DFT results

[r2SCAN] Y2Si7O2 [R-3m]: bulk modulus = 101 GPa
[r2SCAN+rVV10] CsSrH3 [Pm-3m]: bulk modulus = 22 GPa
[r2SCAN+rVV10] HfSnO3 [R3m]: bulk modulus = 134 GPa
[r2SCAN] NaCa3Gd4Ti3Ta4NbO28 [P2/m]: bulk modulus = 173 GPa
[r2SCAN] PbV2O7 [Pa-3]: bulk modulus = 51 GPa
[PBEsol] Mo2Si [P6_222]: bulk modulus = 262 GPa
[r2SCAN] Ga2AlP3 [I-4m2]: bulk modulus = 89 GPa
[r2SCAN] TaMoNiBe3 [R3m]: bulk modulus = 204 GPa
[r2SCAN] MgZnCl4 [I41cd]: bulk modulus = 6 GPa
[r2SCAN+rVV10] Al5C3N [P6_3/mmc]: bulk modulus = 182 GPa
[r2SCAN+U] Li3Ti2O5 [C2/m]: bulk modulus = 131 GPa
[r2SCAN] YTiRuO6 [P1]: bulk modulus = 138 GPa
[r2SCAN] Sr2Ru2O7 [Cmc2_1]: bulk modulus = 116 GPa
[r2SCAN+rVV10] InPS4 [I-4]: bulk modulus = 26 GPa
[r2SCAN] Li2FeCoAs2 [P-4m2]: bulk modulus = 56 GPa
[r2SCAN] CaF2-type nickel disilicide: bulk modulus = 163 GPa